Calculated properties

Y2AlSi2 (Immm) was studied in SCAN, where its N(E) within ~0.2 eV of E_F equals 0.442 states/eV per atom.

SnReSe4 (P2/m) was studied in r2SCAN, where its N(E) within ~0.2 eV of E_F equals 0.415 states/eV per atom, its spin polarization near the Fermi level equals 17.52 % and its largest on-site spin moment equals 1.479 μB.

Within WC, PdNi3Si4 (Pm) (ε_biax = +1.5% in the (001) plane, all other strains zero) is found to have a N(E) within ~0.2 eV of E_F of 0.265 states/eV per atom.

Within PW91, hcp Mg (P63/mmc) (+1% biaxial strain parallel to (0001)) is found to have a N(E) within ~0.2 eV of E_F of 0.423 states/eV per atom, an average Fermi velocity of 10.03 10⁵ m/s, a strain-induced change in total energy of 0.852 meV atom⁻¹ and an average in-plane stress (tensile positive) of 0.638 GPa.

Within revPBE, V3B4 (Immm) (+2% biaxial strain parallel to (010)) is found to have a N(E) within ~0.2 eV of E_F of 0.421 states/eV per atom.

monoclinic WP2 (+3% shear, axes [010] and [001]) was studied in PBEsol, where its N(E) within ~0.2 eV of E_F equals 0.266 states/eV per atom, its strain-induced change in total energy equals 3.315 meV atom⁻¹ and its stress in shear equals 2.412 GPa.

Ni3Cu3Sn2 (Pm) (at 3 GPa) was studied in revPBE, where its N(E) within ~0.2 eV of E_F equals 0.535 states/eV per atom.

Within PBEsol, Pt4AgCuIn2 (P4/mmm) (-1.5% uniaxial strain along [110]) is found to have a N(E) within ~0.2 eV of E_F of 0.241 states/eV per atom.

Within SCAN, TiN (+2% biaxial strain parallel to (001)) is found to have a N(E) within ~0.2 eV of E_F of 0.434 states/eV per atom and an average Fermi velocity of 6.958 10⁵ m/s.

Within r2SCAN, MoCoSi4 (R-3m) (at 1.5 GPa) is found to have a N(E) within ~0.2 eV of E_F of 0.345 states/eV per atom.

An atomically thin sheet of W2HfMoS4Se4 was studied in PBE, where its N(E) within ~0.2 eV of E_F equals 0.407 states/eV per atom.

Within LDA, VGeSi (F222) (+2.4% biaxial strain in the (010) plane) is found to have a N(E) within ~0.2 eV of E_F of 0.678 states/eV per atom, a strain-induced change in total energy of 19.49 meV atom⁻¹ and an average in-plane stress (tensile positive) of 9.323 GPa.

Within r2SCAN+rVV10, Ge2BiGaTe5 (P3m1) is found to have a N(E) within ~0.2 eV of E_F of 0.356 states/eV per atom.

Within PBE, PtPdGeSi (Pmc21) (+1.6% uniaxial strain along [001]) is found to have a N(E) within ~0.2 eV of E_F of 0.249 states/eV per atom.

Within r2SCAN, Co2Pd (P-3m1) is found to have a N(E) within ~0.2 eV of E_F of 0.792 states/eV per atom, an average Fermi velocity of 3.918 10⁵ m/s, a spin polarization near the Fermi level of -64.70 % and a largest on-site spin moment of 2.038 μB.

Within PBE, B2 PtAl is found to have a N(E) within ~0.2 eV of E_F of 0.328 states/eV per atom and an average Fermi velocity of 10.28 10⁵ m/s.